At the HSE level, Sb replacing Se (Sb$_{\mathrm{Se}}$) in tetragonal Zn$_{4}$S$_{2}$SeTe (I$\bar{4}$, no. 82) (1 of 5 replaced) shows an energy of substitution of 2.7 eV. At the OFR2 level, Au substituting for Ag in La2AgCu3Al4 (P-4m2) (1 in 4) (remark: doubtful: it includes the strain energy of another functional's geometry) shows an energy of substitution of -1.0 eV. At the r²SCAN level, Mn replacing Co (Mn$_{\mathrm{Co}}$) (4-fold site) in hexagonal MgCo$_{6}$AsP$_{3}$ (P$\bar{6}$m2, no. 187) (1 of 18 replaced) (remark: doubtful: the reference from which the result counts may be unsound) shows an energy of substitution of 0.6 eV. At the r2SCAN+rVV10 level, Sn substituting for Pb (next to 3 Se) in PbCdSeTe (P1) (1 in 9) shows an energy of substitution of 0.2 eV.